First-principles data

[r2SCAN ΔSCF on r2SCAN+rVV10 geometries] α-cristobalite SiO2(101) surface with 4.9 single silanol groups per nm², Si atom (in C4H13N2O3Si; bonded to H and 2 N, and to O of the surface) of the adsorbed product of the step O-SiH(NMe2)2* + O3 → O-SiH(NMe2)(NMeCH2-OOOH)* (earlier: SiH(NMe2)3 binds at O-H and loses NMe2 as HNMe2), coverage 0.61 per nm² (remark: not checked against measurements; the product may have lower forms): Si 2p3/2 core-level shift relative to Si bonded to H and 3 N in gas-phase SiH(NMe2)3 = 1.29 eV, initial-state part of the Si 2p3/2 shift (relative to Si bonded to H and 3 N in gaseous SiH(NMe2)3) = 1.75 eV, final-state (screening) part of the Si 2p3/2 shift (relative to Si bonded to H and 3 N in gaseous SiH(NMe2)3) = -0.46 eV
[HSE06 ΔSCF on r2SCAN+rVV10 geometries] hydroxylated bixbyite Y2O3(111), with 3.1 bridging OH per nm², Si atom (in SiH3; bonded to 3 H, and to O of the surface) of the adsorbed product of the step O-H* + SiH3(NiPr2) → O-SiH3* + HNiPr2, coverage 0.52 per nm² (remark: not checked against measurements; the product may have lower forms): Si 2p3/2 core-level shift with respect to gaseous SiH3(NiPr2) (its Si bound to 3 H and N) = -0.81 eV
[PBEsol ΔSCF on r2SCAN+rVV10 geometries] hydroxylated α-Al2O3(0001) (5.1 terminal OH/nm², 5.1 bridging OH/nm²), Si atom (in C3H9Si; bonded to 3 C, and to O of the surface) of the adsorbed product of the step O-H* + SiMe3(NMe2) → O-SiMe3* + HNMe2, coverage 0.73 per nm² (remark: not checked against measurements; the product may have lower forms): Si 2p3/2 core-level shift (CLS) referenced to Si with one N and 3 C neighbors in the free SiMe3(NMe2) molecule = -0.21 eV
[HSE06 ΔSCF on r2SCAN+rVV10 geometries] bare (10-10) face of AlN, Si atom (bonded to N and 3 C; one of 2 alike) of intact adsorbed SiMe3(NHSiMe3), coverage 0.59 per nm² (remark: not checked against measurements; at best metastable, as a reacted form is lower): Si 2p3/2 binding energy shift referenced to Si bonded to N and 3 C in gaseous SiMe3(NHSiMe3) = 0.70 eV
[PBEsol ΔSCF on r2SCAN+rVV10 geometries] pristine Cu(111), Si atom (in SiH2; bonded to 2 H, and to 3 Cu of the surface) of the adsorbed product of the step SiH2Cl* → SiH2* + Cl* (earlier: SiH2Cl2 dissociates at its bond to Cl), coverage 1.14 per nm² (remark: not checked against measurements; the product may have lower forms): E_B(Si 2p3/2) + Φ(adsorbate-free surface) − E_B(Si 2p3/2, Si bonded to 2 H and 2 Cl in SiH2Cl2 gas) = -4.55 eV
[HSE06 ΔSCF on r2SCAN+rVV10 geometries] fluorinated (001) surface of monoclinic HfO2 with a bridging F coverage of 7.6 nm⁻², Si atom (in H6NSi2; bonded to 3 H and N; one of 2 alike) of reacted trisilylamine (split into H6NSi2 (on Hf) and SiH3 (on O)), coverage 0.95 per nm² (remark: not checked against measurements; one of several forms of this termination; the surface is metastable, as it has a lower form; other products may be lower): Si 2p3/2 core-level shift with respect to gaseous SiH3(NSi2H6) (its Si bound to 3 H and N) = -0.88 eV
[PBEsol ΔSCF on r2SCAN+rVV10 geometries] fluorinated ZnO(10-10) surface of wurtzite, 11.9 F per nm², Si atom (in Cl3Si; bonded to 3 Cl, and to O of the surface) of reacted SiCl4 (split into Cl3Si (on O) and Cl (on Zn)), coverage 0.75 per nm² (remark: not checked against measurements; the surface is metastable, as it has a lower form; other products may be lower): shift in Si 2p3/2 core ionisation energy relative to silicon attached to 4 Cl in SiCl4 gas = -0.42 eV
[PBEsol ΔSCF on r2SCAN+rVV10 geometries] Si0.5Ge0.5(100), with OH on each dimer's Si and H on its Ge, on alternate sides of the row, Si atom (in C3H9Si; bonded to 3 C, and to O of the surface) of reacted SiHMe3 (split into C3H10OSi (with OH from the slab, with no bond to the surface) and H (on Si)), coverage 0.82 per nm² (remark: not checked against measurements; one random arrangement of the alloy; other products may be lower): core-level Si 2p3/2 binding-energy shift (relative to Si bonded to H and 3 C in gaseous SiHMe3) = -0.90 eV
[r2SCAN ΔSCF on r2SCAN+rVV10 geometries] bare Pt(111), Si atom (in Cl3Si; bonded to 3 Cl, and to Pt of the surface) of reacted Si2Cl6 (split into Cl3Si (on Pt), Cl2Si (on Pt) and Cl (on Pt)), coverage 0.94 per nm² (remark: not checked against measurements; other products may be lower): vacuum-referenced Si 2p3/2 binding-energy shift (work function of the adsorbate-free surface added) vs. gas-phase Si2Cl6 (Si bonded to 3 Cl and Si) = -1.93 eV, initial-state part of the Si 2p3/2 XPS chemical shift relative to silicon with 3 Cl and one Si as bonded neighbors in Si2Cl6 vapor (work function of the surface before adsorption added) = 0.26 eV, final-state term of the Si 2p3/2 CLS (ref. Si bound to 3 Cl and Si in Si2Cl6 gas, adsorbate-free surface WF added) = -2.19 eV
[PBEsol ΔSCF on r2SCAN+rVV10 geometries] bare Cu2O(111), Si atom (in C3H7Cl2Si; bonded to C and 2 Cl, and to O of the surface) of reacted Si(nPr)Cl3 (split into C3H7Cl2Si (on Cu and O) and Cl (on Cu)), coverage 0.81 per nm² (remark: not checked against measurements; another termination may be more stable; the surface is metastable, as it has a lower form; includes a rearrangement of the slab; other products may be lower; less sure, as electrons probably drifted into a level that the hole pulls down): core-level Si 2p3/2 binding-energy shift (relative to Si bonded to C and 3 Cl in gaseous Si(nPr)Cl3) = -1.09 eV
[r2SCAN ΔSCF on r2SCAN+rVV10 geometries] Si(100)-(2×1), with one NH2 and one H on each dimer, and every NH2 on the same side of the row, Si atom (bonded to 3 Cl and Si) of intact adsorbed Si2Cl6, coverage 0.85 per nm² (remark: not checked against measurements): Si 2p3/2 core-electron binding energy shift (ΔCEBE) relative to Si bound to 3 Cl and Si in an isolated Si2Cl6 molecule = -2.84 eV, Si 2p3/2 BE shift due to initial-state effects (ref. Si bound to 3 Cl and Si in Si2Cl6 vapour) = -1.75 eV, relaxation contribution to the Si 2p3/2 chemical shift, referenced to silicon bonded to 3 Cl and one Si in the free Si2Cl6 molecule = -1.09 eV
[PBEsol ΔSCF on r2SCAN+rVV10 geometries] β-Si3N4(0001) (6.0 NH2/nm², 6.0 NH/nm²), Si atom (in I3Si; bonded to 3 I, and to N of the surface) of the adsorbed product of the step N-H* + SiI4 → N-SiI3* + HI, coverage 0.67 per nm² (remark: not checked against measurements; the product may have lower forms): shift in Si 2p3/2 core ionisation energy relative to silicon attached to 4 I in SiI4 gas = -2.20 eV
[r2SCAN ΔSCF on r2SCAN+rVV10 geometries] bare Ir(111), Si atom (in SiH; bonded to H, and to 3 Ir of the surface) of the adsorbed product of the step SiH3* → SiH2* + H* (earlier: SiH4 dissociates at its bond to H), coverage 0.98 per nm² (remark: not checked against measurements; one H had left the Si atom beforehand, which the equation doesn't show; the product may have lower forms): E_B(Si 2p3/2) + Φ(adsorbate-free surface) − E_B(Si 2p3/2 of Si bonded to 4 H in gas-phase SiH4) = -1.93 eV, Si 2p3/2 binding-energy shift excluding final-state relaxation, with the pre-adsorption surface work function added (reference: Si bonded to 4 H in gas-phase SiH4) = 1.92 eV, final-state (FS) term of the Si 2p3/2 CLS (ref. Si bound to 4 H in SiH4 gas, adsorbate-free surface WF added) = -3.85 eV
[PBEsol ΔSCF on r2SCAN+rVV10 geometries] Ru(0001), with a full layer of H in fcc hollows, Si atom (bonded to 2 F and H, and to 3 Ru of the surface) of intact adsorbed SiF2, coverage 0.99 per nm² (remark: not checked against measurements; a bond of the surface opens): E_B(Si 2p3/2) + Φ(adsorbate-free surface) − E_B(Si 2p3/2 of Si bonded to 2 F in gas-phase SiF2) = -4.01 eV